Simulation summary

the product complex for the gas-phase protonolysis reaction Al(CH3)2Cl + HI → Al(CH3)2I + HCl (singlet) was studied in ωB97X-D3(BJ), where its H-Cl distance (bond that the reaction forms) equals 1.29 Å and its H-Cl Mayer bond order (bond that the reaction forms) equals 0.92.
an isolated neutral Ca–Sr atom pair (lowest electronic state found, relative to the separate atoms) was studied in scalar-relativistic Hartree-Fock (remark: not checked against measurements), where its interaction energy (1.2 Å apart) equals 74.27 eV, its interaction energy (1.3 Å apart) equals 53.57 eV, its interaction energy (1.4 Å apart) equals 39.46 eV, its interaction energy (1.5 Å apart) equals 29.44 eV, its interaction energy (1.6 Å apart) equals 22.21 eV and its interaction energy (1.8 Å apart) equals 13.12 eV.
the reaction Ti(CH3NCH2)(N(CH3)2)Cl2* → Ti(N(CH3)2)Cl2* + CH3NCH2* on Al-terminated Al3Ti(110) was studied in rev-vdW-DF2 (remark: this method puts whole depositions too far uphill), where its reaction energy (each species adsorbed separately) equals 0.21 eV.
Within PBEsol, rutile TiO2 with 1 Ba_Ti and 2 H_i per 16-f.u. cell (lowest arrangement found, stress-free, space group P1, the ideal rutile cell's axes a ≤ b, single domain at 0 K and fixed strain) (remark: the same calculation in r2SCAN+rVV10 missed its lab check; the rutile cell is partly reconstructed; the rutile cell can't hold a distortion that may lower it; the cell is polar, so this may be a frozen ferroelectric's response; undoped rutile TiO2 comes out much too soft) is found to have a lowest principal static permittivity of 47.5, a middle principal static permittivity of 105 and a highest principal static permittivity of 147.
Within transition-state theory on optB88-vdW//r2SCAN+rVV10, the reaction Ru(tmm)(CO)3 → Ru(tmm)(CO)2* + CO* (Ru(tmm)(CO)3 = tricarbonyl(trimethylenemethane)ruthenium) at a full inhibitor layer of pivalic acid (bound by tBuCOOH → C5H9O2* + ½ H2; 3.9 per nm²), less one molecule per cell, on clean TiN(100) surface (1.78 nm² cell, gas at 10 Pa) (remark: not checked against measurements; from a constrained structure, not a true saddle; with estimated vibrations) is found to have a Arrhenius activation energy of the reaction from the adsorbed state (250 °C) of 2.40 eV, a log10 of the rate constant of the reaction from the adsorbed state in s⁻¹ (250 °C) of -11.8, a log10 of the reverse rate constant in s⁻¹ (250 °C) of 9.4 and a log10 of the forward rate per site in s⁻¹, ignoring the reverse reaction (250 °C) of -20.7.
Within LAK on r2SCAN geometries, an O atom (bonded to 1 In, 1 Ga and 2 Zn; 3.44 Å from the defect) at an O vacancy (charge +2; the missing O was bonded to 2 Ga and 1 Zn; nearest metals Ga at 1.9 Å, Zn at 1.9 Å, Ga at 2.0 Å, Zn at 3.2 Å and Zn at 3.3 Å) in amorphous InGaZnO4 (cooled at 3 K/ps) (remark: such values missed their lab check; a learned potential made the glass) is found to have a quadrupole coupling C_Q of ¹⁷O of 2.48 MHz.
the gas-phase ion-pair formation e⁻ + TaCl5(OH2) → TaCl5⁻ + H2O⁺ + e⁻ was studied in PBE0-D3(BJ)//ωB97X-D3(BJ) (remark: not checked against measurements), where its thermochemical threshold energy at 0 K equals 10.59 eV.
The reaction O-H* + MoOCl4 → O-MoCl4(OH)* on methylated a-SiO2 (SiOCH model) with 2.8 Si-CH3 and 1.4 OH per nm² (1.45 nm² cell) was studied in optB88-vdW//r2SCAN+rVV10 (remark: not checked against measurements; one patch of a glass that a learned potential made; the slab may have a lower form), where its reaction energy (from the separated reactants to the adsorbed products) equals -0.11 eV.
Within transition-state theory on optB88-vdW//r2SCAN+rVV10, tricarbonyl(trimethylenemethane)ruthenium adsorbed on a full inhibitor layer of aniline (bound by aniline → C6H6N* + ½ H2; 2.6 per nm²), less one molecule per cell, on bare Mo(110) surface (1.54 nm² cell) (remark: not checked against measurements; the adsorbed molecule has taken so much charge that it has all but reacted; with estimated vibrations) is found to have a Arrhenius activation energy of molecular desorption (250 °C) of 4.72 eV, a log10 of the rate constant of molecular desorption in s⁻¹ (150 °C) of -36.4, a log10 of the rate constant of molecular desorption in s⁻¹ (250 °C) of -25.6 and a log10 of the rate constant of molecular desorption in s⁻¹ (350 °C) of -18.3.
Within optB88-vdW//rev-vdW-DF2, CH2CCHC* → CH2CCC* + H* on Ni/Si-terminated NiSi(111) (remark: the same calculation in rev-vdW-DF2 missed its lab check) is found to have an activation barrier from the adsorbed reactant of 1.57 eV.
Within transition-state theory on rev-vdW-DF2//r2SCAN+rVV10, the etch step (*GeH)(*Si)2SiH + HF(g) → (*Si)2SiHF + *GeH2 (HF breaking the Si-Ge dimer bond) on hydrogen-passivated Si0.5Ge0.5(100)-2×1 surface with a single H bonded to every dimer atom (at the Si that starts bonded to H at 1.49, Si at 2.35, Si at 2.36 and Ge at 2.46 Å, whose 2.46 Å bond breaks, 1.22 nm² cell) (remark: r2SCAN+rVV10 missed its lab check on barriers; one random arrangement of the alloy) is found to have a log10 of the rate of crossing the barrier in s⁻¹ (from the gas at 1 Torr, per free site, 25 °C) of -14.8, a log10 of the rate of crossing the barrier in s⁻¹ (from the gas at 1 Torr, per free site, 250 °C) of -6.9, a log10 of the rate of crossing the barrier in s⁻¹ (from the gas at 1 Torr, per free site, 600 °C) of -2.6 and a log10 of the rate constant of crossing the barrier in s⁻¹ (from the adsorbed state, 25 °C) of -8.3.
Within PBEsol + Boltzmann transport with a constant mean free path, silver bismuth oxide (Ag2BiO3) (Pnna) (r2SCAN structure, axes a < b < c) (remark: the same calculation in r2SCAN missed its lab check; its Fermi surface is small, so slight doping could change this greatly; so anisotropic that a polycrystal's value can lie far from the mean) is found to have an ordinary weak-field Hall coefficient at 295 K (negative if electron-like) (field along a) of -327 ×10⁻¹⁰ m³/C, an ordinary weak-field Hall coefficient at 295 K (negative if electron-like) (field along b) of -192 ×10⁻¹⁰ m³/C, an ordinary weak-field Hall coefficient at 295 K (negative if electron-like) (field along c) of 192 ×10⁻¹⁰ m³/C and an ordinary weak-field Hall coefficient at 295 K (negative if electron-like) (averaged over directions) of -109 ×10⁻¹⁰ m³/C.